crystal & case & functional & remark & result \\
\hline
amorphous indium gallium zinc oxide with an atomic ratio of In:Ga:Zn = 1:3:2 & O atom (neighbours Ga at 1.91 Å (which has 4 O), Ga at 1.95 Å (5 O), Zn at 2.20 Å (5 O), In at 2.33 Å (6 O)), defect-free, melt-quenched sample 1, broadened by 1 eV, energy scale aligned to the experimental peak of ZnO & r2SCAN with half a core hole & not checked against measurements; a learned potential made the glass & O K-edge absorption cross section at the 1st of 4 peaks 1.02 Mb; peak absorption cross section at the oxygen K edge (2nd peak out of 4) 1.43 Mb; O K-edge NEXAFS cross section at the 3rd of 4 maxima 0.81 Mb; maximum cross-section of the 4th of 4 peaks in the O K-edge absorption spectrum 0.38 Mb \\
InGaZnO$_4$ in the amorphous state & O atom (neighbours Ga at 1.83 Å (which has 4 O), Zn at 2.07 Å (5 O), In at 2.25 Å (6 O)), defect-free, melt-quenched sample 5, broadened by 1 eV, energy scale aligned to the experimental peak of ZnO & LAK with a full core hole on r2SCAN geometries & not checked against measurements; a learned potential made the glass & O K-edge absorption cross section at the 1st of 3 peaks 1.19 Mb; peak absorption cross section at the oxygen K edge (2nd peak out of 3) 0.63 Mb; O K-edge NEXAFS cross section at the 3rd of 3 maxima 0.33 Mb \\
amorphous indium gallium zinc oxide with an atomic ratio of In:Ga:Zn = 5:1:3 & O atom (of a hydroxyl; neighbours In at 2.19 Å (which has 6 O), In at 2.21 Å (6 O), In at 2.44 Å (6 O); H at 0.966 Å; 0.97 Å from the defect) at interstitial H (charge +1; as a hydroxyl; nearest metals Zn at 2.3 Å, In at 2.6 Å, In at 2.7 Å, In at 2.7 Å and Zn at 3.0 Å), spectral broadening 1 eV, measured ZnO peak used as the energy calibration standard & r2SCAN with a full core hole & not checked against measurements; a learned potential made the glass & O K-edge absorption cross section at the 1st of 3 peaks 1.45 Mb; peak absorption cross section at the oxygen K edge (2nd peak out of 3) 0.75 Mb; O K-edge NEXAFS cross section at the 3rd of 3 maxima 0.64 Mb \\
amorphous In-Ga-Zn oxide (In:Ga:Zn = 5:1:6) & mean spectrum of 8 random O atoms, defect-free, quenched sample 1, 1 eV broadening, energy scale calibrated to ZnO's measured peak & r2SCAN with half a core hole & not checked against measurements; a learned potential made the glass & O K-edge absorption cross section at the 1st of 2 peaks 0.98 Mb; peak absorption cross section at the oxygen K edge (2nd peak out of 2) 1.00 Mb \\